Calculated properties

DFT-r2SCAN run on LiMg2AlS4 [I-4] finished: modulus of rigidity = 23 GPa, modulus of elasticity = 61 GPa
r²SCAN+rVV10 run on Dy6MgSc2HfS14 [P2/m] finished: modulus of rigidity = 48 GPa, modulus of elasticity = 122 GPa
DFT-r2SCAN run on Si13As9 [P2/m] finished: modulus of rigidity = 19 GPa, modulus of elasticity = 44 GPa
r²SCAN+U run on AgPb2Cu2V3O12 [I41/a] finished: modulus of rigidity = 24 GPa, modulus of elasticity = 67 GPa
DFT-r2SCAN run on Lu3TaO7 [C2221] finished: modulus of rigidity = 91 GPa, modulus of elasticity = 230 GPa
DFT-r2SCAN run on NbPtGa [F-43m] finished: modulus of rigidity = 74 GPa, modulus of elasticity = 196 GPa
DFT-r2SCAN run on Mg6Ti3C2O7 [P-3m1] finished: modulus of rigidity = 138 GPa, modulus of elasticity = 333 GPa
DFT-r2SCAN run on TiW3Si8 [P4/mmm] finished: modulus of rigidity = 184 GPa, modulus of elasticity = 427 GPa
DFT-r2SCAN run on SrCaN [R3m] finished: modulus of rigidity = 13 GPa, modulus of elasticity = 35 GPa
DFT-PBEsol run on Y5NbMo2O16 [P2/c] finished: modulus of rigidity = 51 GPa, modulus of elasticity = 134 GPa
DFT-r2SCAN run on CsHo2Te3 [P63/mmc] finished: modulus of rigidity = 21 GPa, modulus of elasticity = 54 GPa
DFT-r2SCAN run on tetragonal molybdenum monoboride finished: modulus of rigidity = 217 GPa, modulus of elasticity = 533 GPa [expt.: Young's modulus 345 GPa (α, 298 K)]
DFT-r2SCAN run on Ti3MnNi12H4 [P4/mmm] finished: modulus of rigidity = 87 GPa, modulus of elasticity = 229 GPa
DFT-r2SCAN run on Cs4HgGa12Sb6P4 [R-3] finished: modulus of rigidity = 36 GPa, modulus of elasticity = 87 GPa
DFT-r2SCAN run on Ti3W [Fm-3m] finished: modulus of rigidity = 17 GPa, modulus of elasticity = 49 GPa
r²SCAN+rVV10 run on MgBe4S5 [P21] finished: modulus of rigidity = 51 GPa, modulus of elasticity = 128 GPa
r²SCAN+rVV10 run on sodium metavanadate (NaVO3) [R3c] finished: modulus of rigidity = 26 GPa, modulus of elasticity = 73 GPa
DFT-r2SCAN run on D03 Ta3W finished: modulus of rigidity = 75 GPa, modulus of elasticity = 202 GPa
DFT-PBEsol run on BaPt5Si [P4/mmm] finished: modulus of rigidity = 42 GPa, modulus of elasticity = 115 GPa
DFT-PBEsol run on LiNiGe [P4/nmm] finished: modulus of rigidity = 18 GPa, modulus of elasticity = 47 GPa
r²SCAN+U run on CsCuO [P21/c] finished: modulus of rigidity = 8 GPa, modulus of elasticity = 23 GPa
r²SCAN+rVV10 run on NaIn2S3 [Immm] finished: modulus of rigidity = 35 GPa, modulus of elasticity = 88 GPa
DFT-r2SCAN run on MgZn2BeTe4 [I-4] finished: modulus of rigidity = 24 GPa, modulus of elasticity = 61 GPa
DFT-r2SCAN run on OsBeGe [P3112] finished: modulus of rigidity = 148 GPa, modulus of elasticity = 365 GPa